1. Na4Li2GeSbS2 in I4/mmm: a learned potential energy of the lowest competing structure found in a search relative to this crystal (both relaxed with a machine-learning potential, not DFT) -8 meV/atom